Calculated properties

bare NiAl(110), surface Ni atom (bonded to H, 6 Al and 4 Ni, and to Si of the adsorbate; level with the adsorbate-free surface's top heavy atom; one of 2 alike) beside intact adsorbed SiH3(NMe2), coverage 1.08 per nm²
functional: RPBE ΔSCF on r2SCAN+rVV10 geometries
remark: its lab check passed, but had no case like this
Ni 2p3/2 BE (vs. E_F, one-point calibration to experiment): 853.36 eV
ΔE_B(Ni 2p3/2) relative to the substrate line: 0.49 eV

clean NiSi(010) slab (Miller indices referred to the Pnma cell with b shortest), surface Ni atom (bonded to 4 Si, and to As of the adsorbate; 0.2 Å above the adsorbate-free surface's top heavy atom) beside intact adsorbed AsH3, θ = 0.89 nm⁻²
functional: RPBE ΔSCF on r2SCAN+rVV10 geometries
remark: its lab check passed, but had no case like this; the thin slab distorts; the surface is metastable, as it has a lower form; its calibration, in a metal, may not carry over; at best metastable, as a reacted form is lower
Ni 2p3/2 BE (vs. E_F, one-point calibration to experiment): 853.15 eV